First-principles data

| Crystal | Symmetry | Theory | Result |
|---|---|---|---|
| Ir6ZnGa5 | Immm | DFT (r2SCAN) | average Bader charge of Ir -0.86 e; average Bader charge of Zn 0.68 e; average Bader charge of Ga 0.90 e |
| Ga₃Hf₄N₃Zr₂ | C2/c | DFT (r2SCAN) | average Bader charge of Hf 1.57 e; average Bader charge of Zr 1.53 e; average Bader charge of Ga -1.13 e; average Bader charge of N -1.99 e |
| CuFrTe₃Th | Cmcm | r2SCAN+rVV10 | average Bader charge of Fr 0.79 e; average Bader charge of Cu 0.17 e; average Bader charge of Th 2.03 e; average Bader charge of Te -1.00 e |
| C₃MnY₃ | Cmcm | DFT (r2SCAN) | average Bader charge of Y 1.71 e; average Bader charge of Mn 0.41 e; average Bader charge of C -1.85 e |
| Sr2Ag2Sn | P4/mbm | DFT (r2SCAN) | average Bader charge of Sr 1.34 e; average Bader charge of Ag -0.86 e; average Bader charge of Sn -0.96 e |
| Al₉Ni₄Sc₁₁ | Cmmm | DFT (r2SCAN) | average Bader charge of Sc 1.39 e; average Bader charge of Ni -1.79 e; average Bader charge of Al -0.91 e |
| CaCo₂Si₂ | I4/mmm | DFT (r2SCAN) | average Bader charge of Ca 1.37 e; average Bader charge of Co -0.60 e; average Bader charge of Si -0.09 e |
| MgN₆Nb₃Sc₂ | C2/m | DFT (r2SCAN) | average Bader charge of Mg 1.72 e; average Bader charge of Sc 1.82 e; average Bader charge of Nb 1.93 e; average Bader charge of N -1.86 e |